Calculated properties

Ru(0001) with 1 ML of H in fcc sites, surface Ru atom (bonded to 2 H and 9 Ru; level with the adsorbate-free surface's top heavy atom) beside reacted O3 (split into H2O2 (with H2 from the slab, on Ru) and O (on Ru)), at a coverage of 0.99/nm² by r²SCAN ΔSCF on r²SCAN+rVV10 geometries (remark: other products may be lower) => ruthenium 3d5/2 electron binding energy below the Fermi level after calibration against a single experimental peak 279.71 eV, Ru 3d5/2 chemical shift referenced to the substrate's own Ru 3d5/2 line -0.28 eV, initial-state contribution to the Ru 3d5/2 core-level shift relative to the substrate peak -0.23 eV, final-state (screening) contribution to the Ru 3d5/2 binding energy shift from the substrate line -0.05 eV